DFT results

Calculations on Mg2CrTaO6 in No. 11 with r2SCAN+U and HSE06 (remark: has imaginary modes) yield an electronic permittivity of 4.32, a refractive index of 2.08, a birefringence of 0.025, a reflectance below the gap of 0.123, an electronic polarisability of 12.8 Å³ per formula unit and a highest polar longitudinal frequency of 822 cm-1.
Calculations on Ge8Se7S in No. 2 with r2SCAN+rVV10 and r2SCAN yield a strongest infrared line of 167 cm-1, a strongest infrared line's intensity of 1572 km/mol, a total infrared intensity of 4879 km/mol and a highest polar longitudinal frequency of 291 cm-1.
With r2SCAN meta-GGA, we obtain for MgZnHfO4 in Imma (at 600 K) a lattice thermal conductivity of 5.5 W/(m K), an isotopically pure lattice thermal conductivity of 5.5 W/(m K), a lattice thermal conductivity in 100 nm grains of 3.6 W/(m K), a lattice thermal diffusivity of 1.6 mm²/s, an isochoric heat capacity of 3.32 MJ/(m³ K) and a heat capacity weighted anharmonic linewidth percent of frequency of 4.6.
Calculations on electrons in the conduction band of LaTa3O9 in No. 62 with HSE06 with spin–orbit coupling yield a Seebeck coefficient at 600 K (doping 1e+18 per cm³) of -722 μV/K, a Seebeck coefficient at 600 K (doping 1e+19 per cm³) of -523 μV/K, a Seebeck coefficient at 600 K (doping 1e+20 per cm³) of -324 μV/K and a Seebeck coefficient at 600 K (doping 1e+21 per cm³) of -122 μV/K.
With r2SCAN with spin–orbit coupling, we obtain for electrons in the conduction band of SrAg2Se2 in No. 164 a Seebeck coefficient at 600 K (doping 1e+18 per cm³) of -339 μV/K, a Seebeck coefficient at 600 K (doping 1e+19 per cm³) of -160 μV/K and a Seebeck coefficient at 600 K (doping 1e+20 per cm³) of -52 μV/K.
Calculations on inverse spinel copper cobaltite in No. 74 with r2SCAN+U yield a vibrational free energy (50 K) of 74 meV/atom, a vibrational free energy (100 K) of 73 meV/atom, a vibrational free energy (200 K) of 67 meV/atom, a vibrational free energy (298 K) of 55 meV/atom, a vibrational free energy (600 K) of -18 meV/atom and a vibrational free energy (1000 K) of -169 meV/atom.
With r2SCAN meta-GGA, we obtain for Nd2MgCu2 in No. 127 a vibrational free energy (50 K) of 20 meV/atom, a vibrational free energy (100 K) of 14 meV/atom, a vibrational free energy (200 K) of -13 meV/atom, a vibrational free energy (298 K) of -52 meV/atom, a vibrational free energy (600 K) of -214 meV/atom and a vibrational free energy (1000 K) of -490 meV/atom.
With r2SCAN with spin–orbit coupling, we obtain for electrons in SeS2 in C2 a Seebeck coefficient at 900 K (doping 1e+18 per cm³) of -761 μV/K, a Seebeck coefficient at 900 K (doping 1e+19 per cm³) of -563 μV/K, a Seebeck coefficient at 900 K (doping 1e+20 per cm³) of -368 μV/K and a Seebeck coefficient at 900 K (doping 1e+21 per cm³) of -192 μV/K.
With r2SCAN meta-GGA, we obtain for half-Heusler TiPtGe in F-43m (remark: signs depend on the cell's orientation) a piezoelectric strain coefficient (d14) of 0.0 pC/N.
With r2SCAN meta-GGA, we obtain for ordered Sr0.75Ca0.25SnO3 in No. 6 a vibrational free energy (50 K) of 59 meV/atom, a vibrational free energy (100 K) of 57 meV/atom, a vibrational free energy (200 K) of 47 meV/atom, a vibrational free energy (298 K) of 28 meV/atom, a vibrational free energy (600 K) of -66 meV/atom and a vibrational free energy (1000 K) of -247 meV/atom.
Calculations on ordered Sn0.75Ge0.25 in No. 115 with PBEsol with spin–orbit coupling yield a phonon energy below which half of the resistivity at 77 K lies of 5.6 meV.
Calculations on positive charge carriers (holes) in K4OBr2 in No. 139 with r2SCAN with spin–orbit coupling yield a highest power factor over relaxation time (300 K) of 25 ×10¹⁰ W/(m K² s), a highest power factor over relaxation time (600 K) of 45 ×10¹⁰ W/(m K² s) and a highest power factor over relaxation time (900 K) of 54 ×10¹⁰ W/(m K² s).
With r2SCAN+rVV10 and r2SCAN, we obtain for Cs3Lu2Cl9 in R-3c an electron Frohlich coupling of 8.04 and a mean longitudinal polar phonon of 20 meV.
With r2SCAN meta-GGA, we obtain for LaRuGe in No. 129 an electron phonon coupling lambda of 0.57, a three lowest branches share of lambda of 39 %, a superconducting temperature of 1.7 K, a superconducting temperature anisotropic of 1.9 K, a superconducting temperature by McMillan's formula of 1.9 K and a superconducting temperature by Allen and Dynes formula of 1.9 K.
Calculations on perovskite manganese titanate with HSE06 hybrid DFT yield an electronic permittivity of 5.77, a refractive index of 2.40, a birefringence of 0.047, a reflectance below the gap of 0.170 and an electronic polarisability of 7.58 Å³ per formula unit. Experiment gives MnTiO3 (pyrophanite) a refractive index of 2.48 (at 589 nm, anisotropic crystal). Experiment gives MnTiO3 (pyrophanite, R-3) a size of the birefringence of 0.27 (at 589 nm).
With r2SCAN with spin–orbit coupling, we obtain for positive charge carriers (holes) in Rb3PtH5 in No. 127 a Seebeck coefficient at 900 K (doping 1e+18 per cm³) of 669 μV/K, a Seebeck coefficient at 900 K (doping 1e+19 per cm³) of 471 μV/K, a Seebeck coefficient at 900 K (doping 1e+20 per cm³) of 276 μV/K and a Seebeck coefficient at 900 K (doping 1e+21 per cm³) of 108 μV/K.
Calculations on monoclinic yttrium oxide in No. 12 with r2SCAN meta-GGA yield a band gap's slope at 300 K (by vibrations at a fixed lattice) of -0.69 meV/K, a band gap's zero point shift (by vibrations at a fixed lattice) of -530 meV and a band gap's shift at 300 K (by vibrations at a fixed lattice) of -630 meV.
Calculations on Sr3Cr(BO3)3 in R-3 with r2SCAN+U yield an isochoric specific heat at 298 K of 0.541 J/(g K).
Calculations on half-Heusler ThRhSb with r2SCAN+rVV10 and r2SCAN yield a mean longitudinal polar phonon of 19 meV.
With r2SCAN meta-GGA, we obtain for Zr3Cu in No. 123 a formation energy of -0.1 eV per atom.
With r2SCAN+U and HSE06, we obtain for NbV3O8 in Cm (remark: signs depend on the cell's orientation) a piezoelectric stress coefficient (e11) of 0.87 C/m², a piezoelectric stress coefficient (e12) of 0.07 C/m², a piezoelectric stress coefficient (e13) of -0.03 C/m², a piezoelectric stress coefficient (e15) of -0.02 C/m², a piezoelectric stress coefficient (e24) of 0.08 C/m² and a piezoelectric stress coefficient (e26) of -0.11 C/m².
With r2SCAN with spin–orbit coupling, we obtain for holes in LuPdAs in P-62m (remark: The undoped crystal's own electrons and holes change the coefficient by 10 μV/K or more up to 10²⁰ per cm³ at 300 K, up to 10²¹ at 600 K and up to 10²¹ at 900 K, and the second set's often at heavier doping and lower temperature too. Those values, of which some even have their sign reversed, hang on the overlap, and on giving electrons and holes the same relaxation time. r2SCAN can close a real gap. HSE06 gives these bands no gap) a Seebeck coefficient at 900 K (doping 1e+18 per cm³) of -3 μV/K, a Seebeck coefficient at 900 K (doping 1e+19 per cm³) of -2 μV/K, a Seebeck coefficient at 900 K (doping 1e+20 per cm³) of 4 μV/K and a Seebeck coefficient at 900 K (doping 1e+21 per cm³) of 38 μV/K.
Calculations on positive charge carriers (holes) in SrAg2Ge2 in No. 139 with r2SCAN with spin–orbit coupling (remark: The undoped crystal's own electrons and holes change the coefficient by 10 μV/K or more up to 10²⁰ per cm³ at 300 K, up to 10²¹ at 600 K and up to 10²¹ at 900 K, and the second set's often at heavier doping and lower temperature too. Those values hang on the overlap, and on giving electrons and holes the same relaxation time. r2SCAN can close a real gap) yield a Seebeck coefficient at 900 K (doping 1e+18 per cm³) of 5 μV/K, a Seebeck coefficient at 900 K (doping 1e+19 per cm³) of 5 μV/K, a Seebeck coefficient at 900 K (doping 1e+20 per cm³) of 5 μV/K and a Seebeck coefficient at 900 K (doping 1e+21 per cm³) of 5 μV/K.
Calculations on ordered Hg0.5Zn0.5Se in No. 122 (calculated at 300 K) with r2SCAN+rVV10 yield a lattice thermal conductivity of 0.85 W/(m K), an isotopically pure lattice thermal conductivity of 0.85 W/(m K), a lattice thermal conductivity in 100 nm grains of 0.66 W/(m K), a lattice thermal diffusivity of 0.54 mm²/s, an isochoric heat capacity of 1.56 MJ/(m³ K) and a heat capacity weighted anharmonic linewidth percent of frequency of 4.9.
Calculations on CaPdP2O7 in Imma with r2SCAN meta-GGA (remark: without LO-TO splitting) yield a highest zone-center phonon of 1244 cm⁻¹.
Calculations on electrons in the conduction band of chalcopyrite-ordered GaSb0.5As0.5 with r2SCAN with spin–orbit coupling (remark: The undoped crystal's own electrons and holes change the coefficient by 10 μV/K or more up to 10¹⁸ per cm³ at 900 K, and the second set's often at heavier doping and lower temperature too. Those values hang on the gap, and on giving electrons and holes the same relaxation time. r2SCAN usually makes a gap too narrow. HSE06 gives these bands a gap of 0.97 eV) yield a Seebeck coefficient at 300 K (doping 1e+18 per cm³) of -117 μV/K, a Seebeck coefficient at 300 K (doping 1e+19 per cm³) of -102 μV/K and a Seebeck coefficient at 300 K (doping 1e+20 per cm³) of -81 μV/K.
Calculations on CaPdIn2 in No. 63 with r2SCAN meta-GGA yield a highest phonon frequency of 196 cm-1, a mean phonon frequency of 118 cm-1, a Debye temperature of the mean phonon frequency of 227 K, a widest phonon gap of 0 cm-1, a zero point energy of 22.0 meV/atom and an isochoric specific heat at 298 K of 0.257 J/(g K).
Calculations on ordered W0.5Mo0.5Se2 in No. 187 with r2SCAN and r2SCAN+rVV10 (remark: signs depend on the cell's orientation) yield an ions' part of the Pockels coefficient (r22) of 0.10 pm/V.
With HSE06 with spin–orbit coupling, we obtain for positive charge carriers (holes) in BaLaAgO3 in No. 11 a Seebeck coefficient at 600 K (doping 1e+18 per cm³) of 807 μV/K, a Seebeck coefficient at 600 K (doping 1e+19 per cm³) of 609 μV/K, a Seebeck coefficient at 600 K (doping 1e+20 per cm³) of 410 μV/K and a Seebeck coefficient at 600 K (doping 1e+21 per cm³) of 209 μV/K.
With r2SCAN+rVV10 and r2SCAN, we obtain for ordered ZnTe0.8Se0.2 in No. 156 (remark: signs depend on the cell's orientation) a piezoelectric strain coefficient (d15) of -0.5 pC/N, a piezoelectric strain coefficient (d22) of -1.3 pC/N, a piezoelectric strain coefficient (d31) of 0.1 pC/N and a piezoelectric strain coefficient (d33) of -0.4 pC/N.
Calculations on Sr2Pd3O8 in No. 166 (calculated at 300 K) with r2SCAN meta-GGA yield a cubic forces at classical thermal displacements percent of harmonic of 14, a four phonon percent of heat carrying phonons scattering of 3 and a tunnelling percent of conductivity of 2.
Calculations on C4H8Cl2CoO2 in No. 15 with r2SCAN+rVV10 yield a vibrational free energy (50 K) of 205 meV/atom, a vibrational free energy (100 K) of 204 meV/atom, a vibrational free energy (200 K) of 198 meV/atom, a vibrational free energy (298 K) of 188 meV/atom, a vibrational free energy (600 K) of 136 meV/atom and a vibrational free energy (1000 K) of 30 meV/atom.